Simulation summary

Task: estimate the PBEsol result for a (10-10)-oriented slab of Mg3Y3Zn2Al (thickness ≈ 13 Å, indices referred to the ordered cell, La substituted for the outermost Y).
Answer: average distance from each atom to its closest neighbor 2.870 angstrom, geometric thickness (center to center of the outermost atoms) 12.13 angstrom and separation between a replacement atom and the closest atom in the rest of the thin film 3.060 angstrom

Task: estimate the r2SCAN result for an ultrathin sheet of ZrSnSSe3 (space group Pm) (1-layer slab) (remark: doubtful).
Answer: ionization potential 6.28 eV